Simulation summary

- VRhPd2 (space group Pmmn): r²SCAN bare plasma frequency ω_pl 3.20 eV, r.m.s. Fermi speed 3.20 ×10⁵ m/s, ρλ 16.8 ×10⁻¹⁶ Ω m², ω_p,min 2.22 eV, Drude plasma energy (maximum over directions) 3.71 eV, electrical resistivity times electron mean free path (ρ·λ) for transport along the best axis 13.0 ×10⁻¹⁶ Ω m²
- AlZn2AuBa (space group I4mm): r²SCAN reflectivity for light of wavelength 450 nm 64 %, reflectivity for light of wavelength 550 nm 68 %, reflectivity for light of wavelength 633 nm 72 %, reflectivity for light of wavelength 650 nm 71 %
- Bi4Ca3Sr2 (space group P2_1/c): r2SCAN+rVV10 shifted to the HSE06 gap long-wavelength limit of the optical refractive index n_∞ 4.00, high-frequency dielectric constant ε_∞ 16.0, index of refraction n for 589 nm light 4.41, Δn (long-wavelength limit) 0.353, Δn(589 nm) 0.428, direct absorption edge (α = 1 μm⁻¹) 0.35 eV
- ordered Hf0.5Zr0.5 (space group P-6m2): r²SCAN closest Hf–Zr contact distance 3.16 angstrom
- Cu4PtLa2Ge3 (space group P-4m2): r²SCAN mean La Bader volume 21.1 Å3, mean Pt Bader volume 22.2 Å3, mean Cu Bader volume 14.4 Å3, mean Ge Bader volume 19.6 Å3
- C8H8Br2CdN2S2 (space group P-1): r2SCAN+rVV10 shifted to the HSE06 gap long-wavelength limit of the optical refractive index n_∞ 1.88, high-frequency dielectric constant ε_∞ 3.54, index of refraction n for 589 nm light 1.94, Δn (long-wavelength limit) 0.305, Δn(589 nm) 0.352, reciprocal dispersive power 21
- Pd3MgAs (space group C2/m): r²SCAN ρλ product along the least favorable axis 24.6 ×10⁻¹⁶ Ω m²
- CrVP2O8F2 (space group P-1): r2SCAN+U magnetic moment at the Cr site 2.40 μ_B, magnetic moment at the V site 0.07 μ_B